r2SCAN+rVV10//rev-vdW-DF2 gives the reaction TiCl3* → TiCl2* + Cl* on Si-terminated C49-TiSi2(021) (axes a < c < b) (remark: this method puts whole depositions too far uphill; the surface itself rearranges) a reaction energy (each species adsorbed separately) of -0.18 eV. optB88-vdW//r2SCAN+rVV10 predicts that the reaction [C4H7O2]* + MoCl5 → Cl* + [C4H7O2]MoCl4* at a full inhibitor layer of butanoic acid (bound by nPrCOOH + OH* → C4H7O2* + H2O; 4.5 per nm²), less one molecule per cell, on non-crystalline Al2O3 with 7.2 surface OH groups per square nanometer (1.11 nm² cell) (remark: not checked against measurements; one patch of a glass that a learned potential made; the reference layer relaxed to a lower form; the slab has a lower form) has a reaction energy (from the separated reactants to the adsorbed products) of -0.14 eV.